Calculated properties

With r²SCAN, we obtain for Y3(BO3)S3 (#2) a single-crystal elastic constant C24 of -15.0 GPa, a single-crystal elastic constant C25 of 8.1 GPa, a single-crystal elastic constant C26 of 4.2 GPa, a single-crystal elastic constant C34 of -1.8 GPa, a single-crystal elastic constant C35 of 7.0 GPa and a single-crystal elastic constant C36 of -3.9 GPa.
With r2SCAN+rVV10, we obtain for K2Mg2BiSb (#99) an electron mass m* in the basal (ab) plane of 0.14 m0 and an effective electron mass in the c direction of 0.16 m0.
Calculations on Mg2Rh5GaP2 (#127) with r²SCAN yield a Ga quadrupolar coupling constant CQ (absolute value) of 1.59 MHz, a highest pure quadrupole resonance frequency of gallium of 0.796 MHz, a principal EFG component Vzz at the P site of -3.10 ×10²¹ V/m² and an EFG asymmetry parameter η at the P site of 0.32.
Calculations on AcIrBeN (#129) with r²SCAN yield an Ac 6d electron count per atom (filled states) of 1.4, a centre of gravity of the occupied Ac 6d states with respect to the Fermi energy of -2.74 eV, an Ac 5f electron count per atom (filled states) of 0.4, a centre of gravity of the occupied Ac 5f states with respect to the Fermi energy of -2.44 eV, an Ir 5d electron count per atom (filled states) of 7.9 and a centre of gravity of the occupied Ir 5d states with respect to the Fermi energy of -2.45 eV.
With r²SCAN, we obtain for Ca3ScSe4 (P4/mmm) an average volume of calcium atoms by Bader partitioning of 13.4 Å^3, an average volume of scandium atoms by Bader partitioning of 12.9 Å^3 and an average volume of selenium atoms by Bader partitioning of 35.6 Å^3.
Calculations on C7H6AgF3N2O2 (#2) with r2SCAN+rVV10 yield a shear modulus of 7.5 GPa, an E of 20.1 GPa, a Poisson's coefficient ν of 0.34, a density of 2.45 g/cm3, a bulk modulus of 19.9 GPa and a universal elastic anisotropy index of 1.8.
With r²SCAN, we obtain for Nb12IrPt3 (#47) a real relative permittivity (n² − k²) at 633 nm of -5.9 and an imaginary part of the dielectric function at 633 nm of 37.
Calculations on Ni9Ga2Sn (#123) with r²SCAN yield a Ni 3d partial density of states at the Fermi level per eV per Ni atom of 0.66, a Ga 4s partial density of states at the Fermi level per eV per Ga atom of 0.094, a Ga 4p partial density of states at the Fermi level per eV per Ga atom of 0.14, a Sn 5s partial density of states at the Fermi level per eV per Sn atom of 0.10 and a Sn 5p partial density of states at the Fermi level per eV per Sn atom of 0.16.
With r2SCAN shifted to the HSE06 gap + SOC, we obtain for BiMgTaO5 (#61) an absorption threshold for vertical transitions at α = 1 μm⁻¹ of 4.16 eV, a calculated optical absorption onset relative to Eg of 0.20 eV, an absorption threshold for vertical transitions at α = 10 μm⁻¹ of 4.48 eV, an optical absorption coefficient for vertical transitions at a wavelength of 589 nm of 0.00 per μm and an ideal solar cell efficiency for a 0.5 μm thick absorber with direct absorption only of 0.0 %.
With r²SCAN, we obtain for Ti2Ni9In (#123) a L* value of 84, a colour parameter a* of 3, a colour coordinate b* of 1 and a C* of 3.
Calculations on the 121Sb Mössbauer spectrum of BaCaHgSb2 (Cmc21) with r2SCAN+rVV10 yield a site-averaged isomer shift δIS (rel. to InSb) of 0.64 mm/s.
Calculations on TlAg2MnBr6 (#146) with HSE06 yield a largest sphere-integrated Mn moment magnitude of 4.56 μ_B, a largest sphere-integrated Ag moment magnitude of 0.13 μ_B and a largest sphere-integrated Br moment magnitude of 0.12 μ_B.